Simulation summary

cubic ordered Al0.75Ga0.25P in P-43m by GFN1-xTB (tight binding) => volume 22 Å3/atom
GeC5 in P3m1, (11-20) surface, 6.9 Å film by PBEsol => γ_surf 1.2 J/m2
hexagonal WVS4 in P-6m2, Ta-on-W substitution (Ta_W), 1 out of 4 by PBE+D3(BJ) => DOS within ~0.4 eV of E_F 0.398 states/eV per atom, spin polarization P close to the Fermi level -18.32 %, total spin magnetic moment of the cell 3.196 Bohr magnetons, largest on-site spin moment 0.672 Bohr magnetons
wurtzite indium monoantimonide(11-20), slab thickness = 4.7 Å by PBE => valence band maximum below the vacuum level 5.0 eV [experimental value: InSb (F-43m): ionisation energy = 4.8 eV (photoemission threshold)]